Calculated properties

formula  case  functional  remark  initial-state Zn 1s core-level binding energy shift relative to the Zn average in the defect-free film [eV]  ΔE_B(Zn 1s, initial state) with respect to the same site in the defect-free cell [eV]
amorphous In-Ga-Zn oxide (In:Ga:Zn = 3:1:1)  Zn atom (bonded to 4 O; 3.75 Å from the defect) at an O vacancy (charge 0; the missing O was bonded to 1 In and 2 Ga; nearest metals In at 1.4 Å, Ga at 1.8 Å, Ga at 2.3 Å, In at 3.5 Å and In at 3.5 Å)  DFT-r2SCAN  not checked against measurements; a learned potential made the glass; it may ionize in a larger cell; with the core hole its sign may differ  -0.21  0.04